First-principles data

the elementary step CCC* + * → C2* + C* on Mo(111) was studied in harmonic transition-state theory on RPBE//rev-vdW-DF2, where its log₁₀ of the forward rate constant kf (s⁻¹) at 200 °C equals 6.3, its log₁₀ of the forward rate constant kf (s⁻¹) at 300 °C equals 7.4, its log₁₀ of the forward rate constant kf (s⁻¹) at 400 °C equals 8.2 and its log10 of the reverse rate constant in s⁻¹ at 300 °C, per site at unit coverages equals -2.0.

Within harmonic transition-state theory on optB88-vdW//rev-vdW-DF2, MoI3(ads) → MoI2(ads) + I(ads) on Si-terminated tetragonal MoSi2(112) (remark: the same calculation in rev-vdW-DF2 missed its lab check on barriers) is found to have a log₁₀ of the forward rate constant kf (s⁻¹) at 200 °C of 12.1, a log₁₀ of the forward rate constant kf (s⁻¹) at 300 °C of 12.1, a log₁₀ of the forward rate constant kf (s⁻¹) at 400 °C of 12.1 and a log10 of the reverse rate constant in s⁻¹ at 300 °C, per site at unit coverages of 9.9.

cyclo[CH2CH2CH2CHCH]* → cyclo[CH2CH2CHCHCH]* + H* on Ru(10-11) was studied in harmonic transition-state theory on RPBE//rev-vdW-DF2, where its log₁₀ of the forward rate constant kf (s⁻¹) at 200 °C equals 9.3, its log₁₀ of the forward rate constant kf (s⁻¹) at 300 °C equals 9.9, its log₁₀ of the forward rate constant kf (s⁻¹) at 400 °C equals 10.3, its log10 of the reverse rate constant in s⁻¹ at 300 °C, per site at unit coverages equals 7.7 and its log10 of the reactive sticking coefficient at 300 °C equals -3.4.

Hf(NH)I2* → Hf(NH)I* + I* on Hf/N-terminated HfN(100) was studied in harmonic transition-state theory on r²SCAN+rVV10//rev-vdW-DF2 (remark: the same calculation in rev-vdW-DF2 missed its lab check on barriers; the program warned about an electronic state), where its log₁₀ of the forward rate constant kf (s⁻¹) at 200 °C equals 8.8, its log₁₀ of the forward rate constant kf (s⁻¹) at 300 °C equals 9.5, its log₁₀ of the forward rate constant kf (s⁻¹) at 400 °C equals 9.9 and its log10 of the reverse rate constant in s⁻¹ at 300 °C, per site at unit coverages equals 8.8.

Within harmonic transition-state theory on RPBE//rev-vdW-DF2, the TiSi2(131) surface step SiBrI2(ad) → SiBrI(ad) + I(ad) (Strukturbericht C54, Si/Ti-terminated, cell edges a < b < c) is found to have a log₁₀ of the forward rate constant kf (s⁻¹) at 200 °C of 12.0, a log₁₀ of the forward rate constant kf (s⁻¹) at 300 °C of 12.1 and a log₁₀ of the forward rate constant kf (s⁻¹) at 400 °C of 12.2.

Ti(NH2)F4* → Ti(NH)F4* + H* on N/Ti-terminated TiN(100) was studied in harmonic transition-state theory on RPBE//rev-vdW-DF2, where its log₁₀ of the forward rate constant kf (s⁻¹) at 200 °C equals -0.5, its log₁₀ of the forward rate constant kf (s⁻¹) at 300 °C equals 1.8, its log₁₀ of the forward rate constant kf (s⁻¹) at 400 °C equals 3.5 and its log10 of the reverse rate constant in s⁻¹ at 300 °C, per site at unit coverages equals 7.1.

the reaction Si(CH3)(N(C(CH3)(NCH3))(CH3))* → Me-amd* + SiCH3* on Ir(111) (Me-amd: N,N'-dimethylacetamidinate) was studied in harmonic transition-state theory on RPBE//rev-vdW-DF2, where its log₁₀ of the forward rate constant kf (s⁻¹) at 200 °C equals 11.1, its log₁₀ of the forward rate constant kf (s⁻¹) at 300 °C equals 11.5, its log₁₀ of the forward rate constant kf (s⁻¹) at 400 °C equals 11.7 and its log10 of the reverse rate constant in s⁻¹ at 300 °C, per site at unit coverages equals 5.1.

MoO(NH)Cl3(ad) → MoO(NH)Cl2(ad) + Cl(ad) on β-Mo2N(001) (Mo/N-terminated) was studied in harmonic transition-state theory on r²SCAN+rVV10//rev-vdW-DF2 (remark: the same calculation in rev-vdW-DF2 missed its lab check on barriers), where its log₁₀ of the forward rate constant kf (s⁻¹) at 200 °C equals 12.1, its log₁₀ of the forward rate constant kf (s⁻¹) at 300 °C equals 12.2, its log₁₀ of the forward rate constant kf (s⁻¹) at 400 °C equals 12.3 and its log10 of the reverse rate constant in s⁻¹ at 300 °C, per site at unit coverages equals 3.6.

the reaction AlClI2* → AlClI* + I* on Al-terminated Al3Ti(110) was studied in harmonic transition-state theory on RPBE//rev-vdW-DF2, where its log₁₀ of the forward rate constant kf (s⁻¹) at 200 °C equals 11.9, its log₁₀ of the forward rate constant kf (s⁻¹) at 300 °C equals 12.0, its log₁₀ of the forward rate constant kf (s⁻¹) at 400 °C equals 12.1, its log10 of the reverse rate constant in s⁻¹ at 300 °C, per site at unit coverages equals 11.0 and its log10 of the reactive sticking coefficient at 300 °C equals 0.0.

Within harmonic transition-state theory on rev-vdW-DF2, CH3O(ads) → HCHO(ads) + H(ads) on Si-terminated IrSi(011) (axes b < a < c) (remark: this method missed its lab check on barriers) is found to have a log₁₀ of the forward rate constant kf (s⁻¹) at 200 °C of -0.1, a log₁₀ of the forward rate constant kf (s⁻¹) at 300 °C of 1.9, a log₁₀ of the forward rate constant kf (s⁻¹) at 400 °C of 3.4 and a log10 of the reverse rate constant in s⁻¹ at 300 °C, per site at unit coverages of 5.3.

Within harmonic transition-state theory on r²SCAN+rVV10//rev-vdW-DF2, dissociation of adsorbed CHCHCHCHCH into CHCHCHCCH* and H* on Si-terminated NbSi2(10-12) (remark: the same calculation in rev-vdW-DF2 missed its lab check on barriers) is found to have a log₁₀ of the forward rate constant kf (s⁻¹) at 200 °C of 6.5, a log₁₀ of the forward rate constant kf (s⁻¹) at 300 °C of 7.6, a log₁₀ of the forward rate constant kf (s⁻¹) at 400 °C of 8.5 and a log10 of the reverse rate constant in s⁻¹ at 300 °C, per site at unit coverages of 3.0.

dissociation of adsorbed CH3CH2CH2CH into CH3CH2CH2C* and H* on Si-terminated Mo3Si(110) was studied in harmonic transition-state theory on RPBE//rev-vdW-DF2, where its log₁₀ of the forward rate constant kf (s⁻¹) at 200 °C equals 9.3, its log₁₀ of the forward rate constant kf (s⁻¹) at 300 °C equals 10.0, its log₁₀ of the forward rate constant kf (s⁻¹) at 400 °C equals 10.5 and its log10 of the reverse rate constant in s⁻¹ at 300 °C, per site at unit coverages equals 12.0.

I loss from SiI2* to give SiI* and I* on the Si-terminated (210) facet of TiSi (axis convention b < c < a) was studied in harmonic transition-state theory on RPBE//rev-vdW-DF2 (remark: a bond is so stretched that an adsorbate may be little more than its pieces), where its log₁₀ of the forward rate constant kf (s⁻¹) at 200 °C equals 12.1, its log₁₀ of the forward rate constant kf (s⁻¹) at 300 °C equals 12.2 and its log₁₀ of the forward rate constant kf (s⁻¹) at 400 °C equals 12.2.

the reaction iPr-amd* → CH3CH(CH3)NCCH3* + CH3CH(CH3)N* on Ni/Si-terminated NiSi(111) (iPr-amd: N,N'-diisopropylacetamidinate) was studied in harmonic transition-state theory on optB88-vdW//rev-vdW-DF2 (remark: the same calculation in rev-vdW-DF2 missed its lab check on barriers), where its log₁₀ of the forward rate constant kf (s⁻¹) at 200 °C equals 8.2, its log₁₀ of the forward rate constant kf (s⁻¹) at 300 °C equals 9.0, its log₁₀ of the forward rate constant kf (s⁻¹) at 400 °C equals 9.7 and its log10 of the reverse rate constant in s⁻¹ at 300 °C, per site at unit coverages equals 1.6.

Within harmonic transition-state theory on RPBE//rev-vdW-DF2, the dissociation of Ta(NH)Cl* into Ta(NH)* and Cl* on N-terminated ε-TaN(10-11) is found to have a log₁₀ of the forward rate constant kf (s⁻¹) at 200 °C of 3.2, a log₁₀ of the forward rate constant kf (s⁻¹) at 300 °C of 4.8, a log₁₀ of the forward rate constant kf (s⁻¹) at 400 °C of 5.9 and a log10 of the reverse rate constant in s⁻¹ at 300 °C, per site at unit coverages of 10.0.

Within harmonic transition-state theory on rev-vdW-DF2, CH3CH(CH2)CH3* → CH3C(CH2)CH3* + H* on Al/Rh-terminated RhAl(110) (remark: this method missed its lab check on barriers) is found to have a log₁₀ of the forward rate constant kf (s⁻¹) at 200 °C of 8.9, a log₁₀ of the forward rate constant kf (s⁻¹) at 300 °C of 9.6, a log₁₀ of the forward rate constant kf (s⁻¹) at 400 °C of 10.0 and a log10 of the reverse rate constant in s⁻¹ at 300 °C, per site at unit coverages of 5.2.

the reaction Ni(EtCp)2* + H* → Ni(EtCp)* + EtCpH* on Si-terminated NiSi2(111) (EtCpH: 1-ethylcyclopentadiene) was studied in harmonic transition-state theory on optB88-vdW//rev-vdW-DF2 (remark: the same calculation in rev-vdW-DF2 missed its lab check on barriers; the path may rise further; only an estimate, as no saddle converged), where its 200 °C forward rate constant per site at unit coverages, log10(k/s⁻¹) equals 1.7, its 300 °C forward rate constant per site at unit coverages, log10(k/s⁻¹) equals 3.8, its 400 °C forward rate constant per site at unit coverages, log10(k/s⁻¹) equals 5.3 and its log10 of the reverse rate constant in s⁻¹ at 300 °C, per site at unit coverages equals -12.2.

CH2NH* dissociation to CH2N* + H* at the (111) surface of platinum was studied in harmonic transition-state theory on optB88-vdW//rev-vdW-DF2 (remark: the same calculation in rev-vdW-DF2 missed its lab check on barriers), where its log₁₀ of the forward rate constant kf (s⁻¹) at 200 °C equals 1.2, its log₁₀ of the forward rate constant kf (s⁻¹) at 300 °C equals 3.4, its log₁₀ of the forward rate constant kf (s⁻¹) at 400 °C equals 5.0, its log10 of the reverse rate constant in s⁻¹ at 300 °C, per site at unit coverages equals 3.6 and its log10 of the reactive sticking coefficient at 300 °C equals -2.6.

the Langmuir–Hinshelwood step acac(a) + CH3CH2OH(a) → Hacac(a) + CH3CH2O(a) over Rh(111) (Hacac: acetylacetone (enol), acac: acetylacetonate) was studied in harmonic transition-state theory on r²SCAN+rVV10//rev-vdW-DF2 (remark: the same calculation in rev-vdW-DF2 missed its lab check on barriers; a lower minimum lies just before the saddle; the slab's lower magnetic state isn't used), where its 200 °C forward rate constant per site at unit coverages, log10(k/s⁻¹) equals 11.4, its 300 °C forward rate constant per site at unit coverages, log10(k/s⁻¹) equals 11.4 and its 400 °C forward rate constant per site at unit coverages, log10(k/s⁻¹) equals 11.5.

the CCHCHCHCHO + O → CCHCHCHCO + OH reaction with all species adsorbed on Ni(111) was studied in harmonic transition-state theory on r²SCAN+rVV10//rev-vdW-DF2 (remark: the same calculation in rev-vdW-DF2 missed its lab check on barriers), where its 200 °C forward rate constant per site at unit coverages, log10(k/s⁻¹) equals 0.5, its 300 °C forward rate constant per site at unit coverages, log10(k/s⁻¹) equals 2.8, its 400 °C forward rate constant per site at unit coverages, log10(k/s⁻¹) equals 4.5 and its log10 of the reverse rate constant in s⁻¹ at 300 °C, per site at unit coverages equals 0.6.

Within harmonic transition-state theory on RPBE//rev-vdW-DF2, the decomposition of the HCl adsorbate to Cl and H adatoms on copper (111) is found to have a log₁₀ of the forward rate constant kf (s⁻¹) at 200 °C of 8.1, a log₁₀ of the forward rate constant kf (s⁻¹) at 300 °C of 8.7, a log₁₀ of the forward rate constant kf (s⁻¹) at 400 °C of 9.2, a log10 of the reverse rate constant in s⁻¹ at 300 °C, per site at unit coverages of 4.1 and a log10 of the reactive sticking coefficient at 300 °C of -5.3.

Within harmonic transition-state theory on rev-vdW-DF2, the reaction Ta(Cp)* → Ta* + (Cp)* on Al-terminated Al3Ta(110) (remark: this method missed its lab check on barriers) is found to have a log₁₀ of the forward rate constant kf (s⁻¹) at 200 °C of -14.4, a log₁₀ of the forward rate constant kf (s⁻¹) at 300 °C of -9.6, a log₁₀ of the forward rate constant kf (s⁻¹) at 400 °C of -6.2 and a log10 of the reverse rate constant in s⁻¹ at 300 °C, per site at unit coverages of 8.1.

Within harmonic transition-state theory on RPBE//rev-vdW-DF2, the reaction Cu(hfac)2* → Cu(CF3C(O)CC(CF3)O)(hfac)* + H* on Al-terminated θ-CuAl2(001) (hfac: hexafluoroacetylacetonate) (remark: the surface itself rearranges; it probably has a faster way to split) is found to have a log₁₀ of the forward rate constant kf (s⁻¹) at 200 °C of -9.8, a log₁₀ of the forward rate constant kf (s⁻¹) at 300 °C of -5.7, a log₁₀ of the forward rate constant kf (s⁻¹) at 400 °C of -2.9, a log10 of the reverse rate constant in s⁻¹ at 300 °C, per site at unit coverages of 1.0 and a log10 of the reactive sticking coefficient at 300 °C of 0.0.

Within harmonic transition-state theory on r²SCAN+rVV10//rev-vdW-DF2, the reaction ZrCl* → Zr* + Cl* on Si-terminated ZrSi2(021) (axes c < a < b) (remark: the same calculation in rev-vdW-DF2 missed its lab check on barriers) is found to have a log₁₀ of the forward rate constant kf (s⁻¹) at 200 °C of -3.7, a log₁₀ of the forward rate constant kf (s⁻¹) at 300 °C of -1.0, a log₁₀ of the forward rate constant kf (s⁻¹) at 400 °C of 1.0 and a log10 of the reverse rate constant in s⁻¹ at 300 °C, per site at unit coverages of 5.5.

the reaction Ru(Me-amd)2(CO)2* → Ru(Me-amd)2(CO)* + CO* on Al-terminated RuAl(100) (Me-amd: N,N'-dimethylacetamidinate) was studied in harmonic transition-state theory on RPBE//rev-vdW-DF2 (remark: DFT didn't follow the whole path), where its log₁₀ of the forward rate constant kf (s⁻¹) at 200 °C equals 2.4, its log₁₀ of the forward rate constant kf (s⁻¹) at 300 °C equals 4.3, its log₁₀ of the forward rate constant kf (s⁻¹) at 400 °C equals 5.6, its log10 of the reverse rate constant in s⁻¹ at 300 °C, per site at unit coverages equals -11.0 and its log10 of the reactive sticking coefficient at 300 °C equals -17.5.

the reaction Al(N(CH3)2)2(Cp)* → Al(N(CH3)2)2* + (Cp)* on Al/Ni-terminated NiAl(110) was studied in harmonic transition-state theory on optB88-vdW//rev-vdW-DF2 (remark: the same calculation in rev-vdW-DF2 missed its lab check on barriers), where its log₁₀ of the forward rate constant kf (s⁻¹) at 200 °C equals 5.1, its log₁₀ of the forward rate constant kf (s⁻¹) at 300 °C equals 6.6, its log₁₀ of the forward rate constant kf (s⁻¹) at 400 °C equals 7.6, its log10 of the reverse rate constant in s⁻¹ at 300 °C, per site at unit coverages equals 7.2 and its log10 of the reactive sticking coefficient at 300 °C equals 0.0.

Within harmonic transition-state theory on rev-vdW-DF2, the CH3NH2* fragmentation step giving CH3* + NH2* on a CoAl(110) slab with an Al/Co mixed termination (remark: this method missed its lab check on barriers) is found to have a log₁₀ of the forward rate constant kf (s⁻¹) at 200 °C of -7.0, a log₁₀ of the forward rate constant kf (s⁻¹) at 300 °C of -3.4, a log₁₀ of the forward rate constant kf (s⁻¹) at 400 °C of -0.9, a log10 of the reverse rate constant in s⁻¹ at 300 °C, per site at unit coverages of -7.9 and a log10 of the reactive sticking coefficient at 300 °C of -11.2.

dissociation of adsorbed CHC into C2* and H* on Si-terminated CoSi2(111) was studied in harmonic transition-state theory on RPBE//rev-vdW-DF2, where its log₁₀ of the forward rate constant kf (s⁻¹) at 200 °C equals -0.8, its log₁₀ of the forward rate constant kf (s⁻¹) at 300 °C equals 1.7, its log₁₀ of the forward rate constant kf (s⁻¹) at 400 °C equals 3.4 and its log10 of the reverse rate constant in s⁻¹ at 300 °C, per site at unit coverages equals 5.2.

Within harmonic transition-state theory on r²SCAN+rVV10//rev-vdW-DF2, Ir(C2H5)(CO)3* → Ir(C2H4)(CO)3* + H* on Al/Ir-terminated IrAl(110) (remark: the same calculation in rev-vdW-DF2 missed its lab check on barriers) is found to have a log₁₀ of the forward rate constant kf (s⁻¹) at 200 °C of 5.6, a log₁₀ of the forward rate constant kf (s⁻¹) at 300 °C of 6.7, a log₁₀ of the forward rate constant kf (s⁻¹) at 400 °C of 7.6 and a log10 of the reverse rate constant in s⁻¹ at 300 °C, per site at unit coverages of 2.7.